- Zr₂Mg₆H (P3m1, no. 156): DFT-r2SCAN formation energy -0.06 eV per atom
- Al₂PtNi (P2₁, no. 4): DFT-r2SCAN formation energy -0.87 eV per atom
- V₂RhScO₈ (C2/m, no. 12): DFT-r2SCAN formation energy -2.49 eV per atom
- BaSc3Sb (I4/mmm): r2SCAN+rVV10 formation energy -0.55 eV per atom
- SrScB3O7 (Cmme): DFT-r2SCAN formation energy -3.04 eV per atom
- WNa₄O₅ (C2/c, no. 15): DFT-r2SCAN formation energy -2.16 eV per atom
- Ca₂O₃H₂ (P-3m1, no. 164): r2SCAN+rVV10 formation energy -2.37 eV per atom
- TlCu₂YP₂ (P-3m1, no. 164): DFT-r2SCAN formation energy -0.67 eV per atom
- Ce3Ni4Si4 (I4/mmm): DFT-r2SCAN formation energy -0.75 eV per atom
- Pd₆CaSb (Fm-3m, no. 225): DFT-r2SCAN formation energy -0.49 eV per atom
- Be₄BaO₅ (C2/m, no. 12): DFT-r2SCAN formation energy -2.82 eV per atom
- Zn₂Rh₂U (I4/mmm, no. 139): DFT-r2SCAN formation energy -0.43 eV per atom
- Cu₅BaSe₄ (I-4, no. 82): DFT-r2SCAN formation energy -0.61 eV per atom
- BiCuK₆O₂ (Cmmm, no. 65): r2SCAN+rVV10 formation energy -0.93 eV per atom
- Al₈Cu₄Zr (I4/mmm, no. 139): DFT-r2SCAN formation energy -0.18 eV per atom
- RhCaSi (P2₁3, no. 198): DFT-r2SCAN formation energy -0.78 eV per atom
- SnSbTe (P3m1): r2SCAN+rVV10 formation energy -0.17 eV per atom
- Sn₂Ni₄La (P4₂/mnm, no. 136): DFT-r2SCAN formation energy -0.23 eV per atom
- TiP2O7 (P21): r2SCAN+rVV10 formation energy -2.71 eV per atom
- MgPb₂Ge₂O₇ (P-42₁m, no. 113): DFT-r2SCAN formation energy -1.86 eV per atom
- orthorhombic caustic soda: DFT-r2SCAN formation energy -1.43 eV per atom [experiment: formation enthalpy -425 kJ/mol, or -1.47 eV/atom (rhombic, 298 K)]
- NbIO₆ (P312, no. 149): r2SCAN+D4 formation energy -1.22 eV per atom
- CaGa2O4 (Fd-3m): DFT-r2SCAN formation energy -2.37 eV per atom
- Cs2PdI2Cl4 (I4/mmm): r2SCAN+rVV10 formation energy -1.36 eV per atom